DFT results

As measured, ZrSe3 (P21/m) has a highest zone-centre phonon of 302 cm⁻¹ (298 K, Ag mode, Raman). r2SCAN+D3(BJ) gives monoclinic zirconium triselenide (P2₁/m, No. 11) (remark: without LO-TO splitting) a highest Γ-point phonon frequency of 304 cm^-1.
GGA-PBEsol gives rhombohedral Ba1 P2 Ti1 (R-3m, No. 166) (lattice fixed to that of BaZrP₂) (remark: without LO-TO splitting) a highest Γ-point phonon frequency of 271 cm^-1.
HSE06 hybrid DFT gives monoclinic Cd1 Cu2 S1 Se3 Si1 (Cm, No. 8) a lattice parameter a of 8.010 Å, a unit-cell edge length b of 8.051 Å, a c of 6.708 Å, a ρ of 5.096 g cm⁻³, an average nearest-neighbour interatomic distance of 2.298 Å and an angle between the a and c axes of the conventional cell of 126.1 °.
HISS predicts that orthorhombic Mg3 Se1 Te3 Zn1 (Pmm2, No. 25) has a computed band-gap energy of 2.83 eV.
DFT-LDA gives D022 VAl3 (I4/mmm) (+1.6% uniaxial strain along [100]) a frequency of the lowest Γ-point optical mode (negative values denote imaginary frequencies) of 228.5 cm^-1.
GGA-PBEsol predicts that orthorhombic Au1 Ca2 Zn2 (Immm, No. 71) (remark: without LO-TO splitting) has a highest Γ-point phonon frequency of 213 cm^-1.
HSE06 hybrid DFT predicts that tetragonal Au2 Ga1 Hf2 In1 (P-4m2, No. 115) has an average volume per atom of 21.2 Å3/atom.
HSE06 hybrid DFT predicts that cubic Hf1 Pd4 Zr1 (F-43m, No. 216) has a density of states N(E) averaged over approximately E_F ± 0.2 eV of 0.565 states/eV per atom.